Computed values

We ran ωB97M-V//ωB97X-D3(BJ) on the gas-phase silylation reaction SiH(CH3)3 + Si2H6 → CH3SiH(CH3)SiH3 + SiH3CH3 (remark: not checked against measurements) and found that its reaction enthalpy at 298 K is 7.3 kJ/mol, its Gibbs energy of reaction at 100 °C and 1 bar is 2.1 kJ/mol, its Gibbs energy of reaction at 200 °C and 1 bar is 1.0 kJ/mol, its Gibbs energy of reaction at 300 °C and 1 bar is 0.0 kJ/mol and its Gibbs energy of reaction at 400 °C and 1 bar is -1.0 kJ/mol.
When the gas-phase reaction MoO2Br2 + Si(OOH)(OSiH3)3 → MoO(OOSi(OSiH3)3)(OH)Br2 (second reactant: a molecular model of a hydroperoxide; surface modeled: silica) is calculated with PBE0-D3(BJ)//ωB97X-D3(BJ) (remark: not checked against measurements; the new group bends back onto the metal, which a surface may not allow), the reaction enthalpy at 298 K is -25.8 kJ/mol.
When the gas-phase reaction ZnH(SH) → Zn + H2S is calculated with ωB97M-V//PBE0-D3(BJ) (remark: not checked against measurements), the reaction enthalpy at 298 K is 73.7 kJ/mol, the Gibbs energy of reaction at 298 K and 1 bar is 44 kJ/mol, the Gibbs energy of reaction at 500 K and 1 bar is 25 kJ/mol and the Gibbs energy of reaction at 700 K and 1 bar is 5 kJ/mol.
We ran r²SCAN-D4//ωB97X-D3(BJ) on the gas-phase protolysis Pt(MeCp)(CH3)3 + CH3OH → Pt(CH3O)(MeCp)(CH3)2 + CH4 (remark: the same calculation in ωB97M-V missed its lab check on transition metals' reaction enthalpies) and found that its reaction enthalpy at 298 K is 7.2 kJ/mol.
When the gas-phase reaction Al(N(CH3)2)F2 → Al(N(CH3)2)F + F is calculated with RPBE//PBE0-D3(BJ) (remark: not checked against measurements), the reaction enthalpy at 298 K is 618.5 kJ/mol.
When the gas-phase reaction CH3CHCHC(CH3)O → CH3CHCHCO + CH3 is calculated with RPBE//PBE0-D3(BJ), the reaction enthalpy at 298 K is 301.6 kJ/mol.
When the gas-phase reaction AlEt3 + NH3 → AlEt2(NH2) + C2H6 is calculated with r²SCAN-D4//PBE0-D3(BJ) (remark: not checked against measurements), the reaction enthalpy at 298 K is -112.7 kJ/mol.
We ran ωB97M-V//PBE0-D3(BJ) on the gas-phase reaction TaO(NMe2)3 → Ta(O)H(NMe2)2 + MeN=CH2 (remark: not checked against measurements) and found that its reaction enthalpy at 298 K is 183.0 kJ/mol, its Gibbs energy of reaction at 298 K and 1 bar is 130 kJ/mol, its Gibbs energy of reaction at 500 K and 1 bar is 93 kJ/mol and its Gibbs energy of reaction at 700 K and 1 bar is 55 kJ/mol.
When the gas-phase reaction RhCp(CO)2 → Rh(CO)2 + Cp is calculated with optB88-vdW//PBE0-D3(BJ) (remark: not checked against measurements), the reaction enthalpy at 298 K is 353.0 kJ/mol.
We ran CCSD(T)//PBE0-D3(BJ) on the gas-phase reaction TaHCl4 → TaCl3 + HCl (remark: not checked against measurements; a ground state's spin is unsure) and found that its reaction enthalpy at 298 K is 228.9 kJ/mol.
When the gas-phase reaction Ir(EtCp)(chd) → Ir(chd) + EtCp (chd: 1,3-cyclohexadiene) is calculated with optB88-vdW//PBE0-D3(BJ) (remark: not checked against measurements), the reaction enthalpy at 298 K is 472.2 kJ/mol.
When the gas-phase reaction Mo((CH3)3CN)2(N(CH3)2)2 → Mo((CH3)3CN)(N(CH3)2)2 + (CH3)3CN is calculated with r²SCAN-D4//PBE0-D3(BJ) (remark: not checked against measurements; a ground state's spin is unsure; a species has a lower, rearranged form), the reaction enthalpy at 298 K is 481.1 kJ/mol.
When the gas-phase addition MoOF4 + HCl → Mo(OH)ClF4 is calculated with PW6B95-D3(BJ)//ωB97X-D3(BJ) (remark: not checked against measurements), the reaction enthalpy at 298 K is 55.9 kJ/mol.
When the gas-phase reaction Al(CH2CHCH2)(C2H5)2 → Al(CH2CHCH2) + CH3CH2CH2CH3 is calculated with CCSD(T)//PBE0-D3(BJ) (remark: not checked against measurements), the reaction enthalpy at 298 K is 95.4 kJ/mol.
When the gas-phase oxidative addition RhCp(CO) + SiH2Cl2 → RhH(SiHCl2)Cp(CO) is calculated with r²SCAN-D4//ωB97X-D3(BJ) (remark: the same calculation in ωB97M-V missed its lab check on transition metals' reaction enthalpies), the reaction enthalpy at 298 K is -247.0 kJ/mol.
When the gas-phase oxidative addition of CH4 to Ru(CO)4 to form RuH(CH3)(CO)4 is calculated with PW6B95-D3(BJ)//ωB97X-D3(BJ) (remark: the same calculation in ωB97M-V missed its lab check on transition metals' reaction enthalpies), the reaction enthalpy at 298 K is -5.9 kJ/mol.
When the formation of GeH3 and HCl from GeH4 and a free Cl atom via gas-phase abstraction is calculated with PW6B95-D3(BJ)//ωB97X-D3(BJ), the reaction enthalpy at 298 K is -73.9 kJ/mol.
When the gas-phase reaction ZnMe(NEtMe) → ZnHMe + MeN=CHMe is calculated with r²SCAN-D4//PBE0-D3(BJ) (remark: not checked against measurements), the reaction enthalpy at 298 K is 91.9 kJ/mol.
When the gas-phase abstraction Ru(EtCp)(dmpd) + H → Ru(cyclo[C(CHCH3)CHCHCHCH])(dmpd) + H2 (dmpd: 2,4-dimethylpentadienyl) is calculated with PW6B95-D3(BJ)//ωB97X-D3(BJ) (remark: the same calculation in ωB97M-V missed its lab check on transition metals' reaction enthalpies), the reaction enthalpy at 298 K is -63.3 kJ/mol.
When MoOCl4 + HI → Mo(OH)Cl4I (addition, gas phase) is calculated with PW6B95-D3(BJ)//ωB97X-D3(BJ) (remark: not checked against measurements), the reaction enthalpy at 298 K is 59.7 kJ/mol.
We ran ωB97M-V//ωB97X-D3(BJ) on the gas-phase protolysis Ti(N(CH3)2)4 + NH3 → Ti(N(CH3)2)3(NH2) + HN(CH3)2 (remark: this method missed its lab check on transition metals' reaction enthalpies) and found that its reaction enthalpy at 298 K is 10.5 kJ/mol, its Gibbs energy of reaction at 100 °C and 1 bar is -4.2 kJ/mol, its Gibbs energy of reaction at 200 °C and 1 bar is -8.9 kJ/mol, its Gibbs energy of reaction at 300 °C and 1 bar is -13.8 kJ/mol and its Gibbs energy of reaction at 400 °C and 1 bar is -18.8 kJ/mol.
We ran RPBE//PBE0-D3(BJ) on the gas-phase reaction Al(C2H5)F2 → AlHF2 + C2H4 (remark: the same calculation in ωB97M-V missed its lab check) and found that its reaction enthalpy at 298 K is 107.1 kJ/mol.
We ran PBE0-D3(BJ)//ωB97X-D3(BJ) on the gas-phase reaction HfCpCl3 + Si(OH)3(Si(OH)3) → Hf(Si(OH)3)CpCl2 + SiCl(OH)3 (second reactant: a molecular model of an oxygen vacancy, which is an Si-Si bond; surface modeled: silica) (remark: not checked against measurements) and found that its reaction enthalpy at 298 K is 75.9 kJ/mol.
When the gas-phase oxidative addition of SiH2Cl2 to CuCl to form Cu(SiH2Cl)Cl2 is calculated with CCSD(T)//ωB97X-D3(BJ) (remark: the same calculation in ωB97M-V missed its lab check on transition metals' reaction enthalpies; a large T1 diagnostic; a species has a lower, rearranged form; a species is a high-lying triplet, not what would really form), the reaction enthalpy at 298 K is 209.5 kJ/mol.
We ran r²SCAN-D4//PBE0-D3(BJ) on the gas-phase reaction B(OMe)3 + H2S → B(OMe)2(SH) + MeOH (remark: not checked against measurements) and found that its reaction enthalpy at 298 K is 66.3 kJ/mol.
When the exchange reaction Ni(CH2CHCH2)2(g) + SiH2Cl2(g) → Ni(CH2CHCH2)Cl(g) + SiH2ClCH2CHCH2(g) is calculated with ωB97M-V//ωB97X-D3(BJ) (remark: not checked against measurements), the reaction enthalpy at 298 K is 60.7 kJ/mol, the Gibbs energy of reaction at 100 °C and 1 bar is 43.6 kJ/mol, the Gibbs energy of reaction at 200 °C and 1 bar is 40.0 kJ/mol, the Gibbs energy of reaction at 300 °C and 1 bar is 36.6 kJ/mol and the Gibbs energy of reaction at 400 °C and 1 bar is 33.4 kJ/mol.
When the gas-phase reaction Co(MeCp)(C2H4)2 + H2 → CoH(C2H4)2 + MeCpH is calculated with ωB97M-V//PBE0-D3(BJ) (remark: not checked against measurements; unsure, as CCSD(T) disagrees; a ground state's spin is unsure), the reaction enthalpy at 298 K is 135.4 kJ/mol, the Gibbs energy of reaction at 298 K and 1 bar is 103 kJ/mol, the Gibbs energy of reaction at 500 K and 1 bar is 82 kJ/mol and the Gibbs energy of reaction at 700 K and 1 bar is 61 kJ/mol.
We ran r²SCAN-D4//ωB97X-D3(BJ) on the exchange reaction Al(CH3)2Cl(g) + AlI3(g) → Al(CH3)2I(g) + AlClI2(g) (remark: not checked against measurements) and found that its reaction enthalpy at 298 K is 2.6 kJ/mol.
We ran PBE0-D3(BJ) on the gas-phase reaction Sc(acac)3 → Sc(acac)2(CH3) + CH3C(O)CHCO (acac: acetylacetonate) (remark: not checked against measurements) and found that its reaction enthalpy at 298 K is 354.6 kJ/mol and its reaction entropy at 298 K and 1 bar is 230 J/(mol K).
When the gas-phase reaction Nb(OiPr)5 + NH3 → Nb(NH2)(OiPr)4 + iPrOH is calculated with ωB97M(2)//PBE0-D3(BJ) (remark: not checked against measurements), the reaction enthalpy at 298 K is 53.9 kJ/mol.
We ran optB88-vdW//PBE0-D3(BJ) on the gas-phase reaction CH3CN → CH2CN + H and found that its reaction enthalpy at 298 K is 386.4 kJ/mol.
When the gas-phase reaction BH2(OEt) → BH + EtOH is calculated with r²SCAN-D4//PBE0-D3(BJ) (remark: not checked against measurements; the program warned about an electronic state), the reaction enthalpy at 298 K is 521.6 kJ/mol.